Computed values

Calculations on the gas-phase dissociative electron attachment e⁻ + Ti(NH2)2(NMe2)2 → Ti(NH2)2(NMe2)⁻ + NMe2 with B2GP-PLYP-D3(BJ)//ωB97X-D3(BJ) (remark: not checked against measurements; a ground state's spin is unsure) yield a thermochemical reaction threshold ΔE(0 K) of 3.64 eV.

With r²SCAN-D4//ωB97X-D3(BJ), we obtain for the gas-phase dissociative ionization e⁻ + AsCl2(SMe) → AsCl2 + SMe⁺ + 2 e⁻ (remark: not checked against measurements) a thermochemical reaction threshold ΔE(0 K) of 11.50 eV.

With r²SCAN-D4//ωB97X-D3(BJ), we obtain for dissociative electron ionisation of an isolated BCl2(NH2) molecule into BCl(NH2)⁺, atomic chlorine and 2 outgoing electrons (remark: not checked against measurements) a thermochemical reaction threshold ΔE(0 K) of 12.01 eV.

Calculations on the gas-phase dissociative electron attachment e⁻ + Ir(acac)(CO) → Ir(CO) + acac⁻ (acac: acetylacetonato) with r²SCAN-D4//ωB97X-D3(BJ) (remark: not checked against measurements) yield a thermochemical reaction threshold ΔE(0 K) of 1.02 eV.

With ωB97M-V//ωB97X-D3(BJ), we obtain for the gas-phase ion-pair formation e⁻ + FeO(OH) → FeO⁺ + OH⁻ + e⁻ (remark: not checked against measurements; a ground state's spin is unsure) a thermochemical reaction threshold ΔE(0 K) of 10.73 eV.

Calculations on the reaction CF3CHO(g) + e⁻ → CF3(g) + HCO⁻(g) (parent molecule: trifluoroacetaldehyde) with r²SCAN-D4//ωB97X-D3(BJ) (remark: not checked against measurements) yield a thermochemical reaction threshold ΔE(0 K) of 3.01 eV.

With B2GP-PLYP-D3(BJ)//ωB97X-D3(BJ), we obtain for the gas-phase dissociative electron attachment e⁻ + W(NMe2) → W + NMe2⁻ (remark: not checked against measurements; includes a large, rough spin-orbit shift; a ground state's spin is unsure) a thermochemical reaction threshold ΔE(0 K) of 3.30 eV.

Calculations on the gas-phase dissociative ionization e⁻ + SnCl3(OEt) → SnCl3 + OEt⁺ (rearranged) + 2 e⁻ with PBE0-D3(BJ)//ωB97X-D3(BJ) (remark: not checked against measurements) yield a thermochemical reaction threshold ΔE(0 K) of 9.24 eV.

Calculations on the gas-phase ion-pair formation e⁻ + BH(NEtMe) → B(NEtMe)⁺ + H⁻ + e⁻ with r²SCAN-D4//ωB97X-D3(BJ) (remark: not checked against measurements) yield a thermochemical reaction threshold ΔE(0 K) of 10.21 eV.

Calculations on the process e⁻ + GaH2(OH2) → GaH2⁻ + H2O (DEA, gas phase) with ωB97M-V//ωB97X-D3(BJ) (remark: not checked against measurements) yield a thermochemical reaction threshold ΔE(0 K) of -0.81 eV.

With CCSD(T)//ωB97X-D3(BJ), we obtain for the gas-phase electron-impact dissociative ionization e + ZrF3(NH2) → ZrF3⁺ + NH2 + 2e (remark: not checked against measurements) a thermochemical reaction threshold ΔE(0 K) of 12.31 eV.

Calculations on the gas-phase dissociative ionization e⁻ + InHEt → InEt⁺ + H + 2 e⁻ with B2GP-PLYP-D3(BJ)//ωB97X-D3(BJ) (remark: not checked against measurements) yield a thermochemical reaction threshold ΔE(0 K) of 8.18 eV.